Simulation summary

wurtzite zinc monoxide (P6_3mc, #186), V_{Zn}-Sn_{Zn} associate, charge +1, spin 1/2, about C1 symmetry, nucleus: Zn with 4 O at 1.94 to 2.00 Å, 2.0 Å from the atom with the most spin by PBEsol on HSE06 geometries (remark: the isotropic part lacks core polarization) -> isotropic part of the zinc-67 hyperfine coupling -14.5 MHz, Zn-67 anisotropic HFCC A_dip (A∥ = A_iso + 2A_dip) -2.31 MHz
monoclinic InGaZnO4 (indium gallium zinc oxide) (P2/m, #10), Se_{O} center, Ga and Zn ordered in rows, charge +3, spin 1/2, on the O site with 1 Ga and 3 In at a mean 2.15 Å, about C1 symmetry, nucleus: Zn with 4 O at 1.94 to 2.15 Å, 2.92 Å from the atom with the most spin by HSE06 (remark: this charge is never the stable one; the isotropic part lacks core polarization) -> isotropic part of the zinc-67 hyperfine coupling -5.65 MHz, Zn-67 anisotropic HFCC A_dip (A∥ = A_iso + 2A_dip) 0.34 MHz